First-principles data

O'-form P2O5, T = 600 K by r²SCAN+rVV10 → median speed (heat carriers along the best direction) 3.2 km/s, median lifetime (heat carriers along the best direction) 1.2 ps
Ba3Sc2Bi4 [C2/m], at 300 K by r²SCAN+rVV10 → median speed (heat carriers along the worst direction) 0.82 km/s, median lifetime (heat carriers along the worst direction) 12 ps
SnPtSe4 [C2/m], T = 300 K by r²SCAN+rVV10 → median speed (heat carriers along the worst direction) 1.1 km/s, median lifetime (heat carriers along the worst direction) 85 ps
Sc4N2S3 [C2/m], T = 300 K by r²SCAN → median speed (heat carriers along the worst direction) 2.5 km/s, median lifetime (heat carriers along the worst direction) 8.4 ps
1T-ZrSe2 [P-3m1], at 300 K by r²SCAN+rVV10 → median speed (heat carriers along the worst direction) 1.6 km/s, median lifetime (heat carriers along the worst direction) 46 ps
AsI3 [R-3], T = 300 K by r²SCAN+rVV10 → median speed (heat carriers along the best direction) 0.90 km/s, median lifetime (heat carriers along the best direction) 6.7 ps
GdKGeS4 [P21], T = 300 K by r²SCAN+rVV10 → median speed (heat carriers along the worst direction) 1.1 km/s, median lifetime (heat carriers along the worst direction) 12 ps
IrGaS3 [P21/m], T = 300 K by r²SCAN+rVV10 → median speed (heat carriers along the best direction) 2.4 km/s, median lifetime (heat carriers along the best direction) 31 ps
MnLaSbO [P4/nmm], T = 600 K by r²SCAN → median speed (heat carriers along the worst direction) 1.8 km/s, median lifetime (heat carriers along the worst direction) 19 ps
GaFeCaO4 [Cmcm], T = 600 K by r²SCAN+U → median speed (heat carriers along the worst direction) 2.3 km/s, median lifetime (heat carriers along the worst direction) 4.9 ps
FeCaO2Cl [C2/m], T = 300 K by r²SCAN+U → median speed (heat carriers along the best direction) 2.3 km/s, median lifetime (heat carriers along the best direction) 5.1 ps
CoCs2O3 [Cmce], T = 300 K by r²SCAN+U → median speed (heat carriers along the worst direction) 1.2 km/s, median lifetime (heat carriers along the worst direction) 14 ps